FeAu3As (I4/mmm) by r2SCAN+rVV10 -> volume 17.1 Å³/atom
monoclinic Co₂Ni₃In (Cm) by DFT (r2SCAN) -> volume 12.5 Å³/atom
tetragonal W₇Ge₃ (P4/nmm) by DFT (r2SCAN) -> volume 15.5 Å³/atom
monoclinic Zn₂AuSbO₆ (P2₁/c) by r2SCAN+rVV10 -> volume 13.2 Å³/atom
monoclinic dialuminum tritelluride (Al₂Te₃) (C2/m), no spin by r2SCAN+rVV10 -> volume 33.3 Å³/atom
orthorhombic Sr₃Sc₂O₆ (Cmcm) by hybrid DFT (HSE06) -> volume 15.0 Å³/atom
hexagonal Cr₂SnBi (P6̄m2) by r2SCAN+rVV10 -> volume 21.9 Å³/atom
trigonal Sc₃ZrN (P3̄m1) by DFT (r2SCAN) -> volume 19.0 Å³/atom
monoclinic Ru₃AlSb₄ (P2/m) by r2SCAN+rVV10 -> volume 19.2 Å³/atom
monoclinic NiPd₂Au₂ (C2/m) by DFT (r2SCAN) -> volume 15.3 Å³/atom
hexagonal Sc₃Ge₂ (P6₃/mmc) by DFT (r2SCAN) -> volume 19.9 Å³/atom
Nb4Cr3Cu3 (P-3m1) by DFT (r2SCAN) -> volume 14.7 Å³/atom